Simulation summary

MACE-MPA-0 (machine-learned potential) gives the neutral Nb vacancy in ordered Ta0.5Nb0.5P (space group Imm2, No. 44) (36 atoms per supercell, pure elements as reference) a formation energy of 3.05 eV.

MACE-MPA-0 (machine-learned potential) gives a neutral Zn-on-Mg antisite in ordered Mg0.5Zn0.5O (space group R-3m, No. 166) (-1.6% equibiaxial strain in (0001) ∥ cubic {111}, supercell size: 28 atoms, pure elemental reservoirs) a formation energy of 2.82 eV.

PBE predicts that a neutral Ge vacancy in Pt4GeSi (space group Cmmm) (24-atom cell, from the pure elements) has a formation energy of 2.00 eV.

r2SCAN+rVV10 gives a neutral As vacancy in Al3PAs2 (space group Imm2) (30-atom cell, from the pure elements) (remark: doubtful: it includes the strain energy of another functional's geometry) a formation energy of 4.75 eV.

PET-OMAD-S+D3(BJ) (machine-learned potential) gives a neutral S vacancy (site 3 of 6) in HfZrS3Se (space group P3m1) (36-atom cell, from the pure elements) a formation energy of 3.63 eV.

rev-vdW-DF2 predicts that a neutral Ti vacancy in TiAl3 (space group Cmmm) (36-atom cell, Ti-rich) (remark: doubtful: it includes the strain energy of another functional's geometry) has a formation energy of 1.58 eV.

LDA predicts that a neutral Sn-on-Si antisite (site 2 of 2) in SnGe3Si2N8 (space group Pm) (42-atom cell, from the pure elements) (remark: doubtful: it includes the strain energy of another functional's geometry) has a formation energy of 3.76 eV.

SevenNet-0 (machine-learned potential) gives the neutral O vacancy (next to 6 Mg) in Mg2ZnO3 (magnesium zinc oxide) (space group P-3m1, No. 164) (24 atoms per supercell, pure elements as reference) a formation energy of 7.52 eV.

PET-OMat-S (machine-learned potential) gives the neutral S vacancy (site 7 of 7) in Ti2Sn2S7Te (space group Pm, No. 6) (24 atoms per supercell, pure elements as reference) (remark: doubtful: it includes the strain energy of another functional's geometry) a formation energy of 1.30 eV.

PET-OMat-S (machine-learned potential) gives a neutral As-on-Sb antisite (site 2 of 4) in GaAl7As4Sb4 (space group P1, No. 1) (32 atoms per supercell, pure elements as reference) a formation energy of -0.64 eV.

PBEsol gives a neutral Si-on-Co antisite in CoNiSi4 (cobalt nickel silicide) (space group R-3m, No. 166) (24 atoms per supercell, pure elements as reference) a formation energy of 3.73 eV.

PW91 gives a neutral Si-on-Ge antisite in ordered Ge0.2Si0.8C (space group I-4m2, No. 119) (50 atoms per supercell, pure elements as reference) (remark: doubtful: it includes the strain energy of another functional's geometry) a formation energy of -1.46 eV.

PET-OMat-S (machine-learned potential) predicts that a neutral H interstitial in BaSrTi2O6 (space group P4mm) (30-atom cell, from the pure elements) has a formation energy of 0.77 eV.

r²SCAN predicts that a neutral C-on-Sn antisite in Nb2CSn MAX phase (32 atoms per supercell, pure elements as reference) (remark: doubtful: it includes the strain energy of another functional's geometry) has a formation energy of 2.30 eV.

LDA predicts that the neutral Sb vacancy (site 3 of 5) in Ga6PSb5 (space group P1, No. 1) (24 atoms per supercell, pure elements as reference) has a formation energy of 2.37 eV.

r²SCAN predicts that the neutral As vacancy in Ga3PAsSb (space group P3m1, No. 156) (24 atoms per supercell, pure elements as reference) (remark: doubtful: it includes the strain energy of another functional's geometry) has a formation energy of 3.47 eV.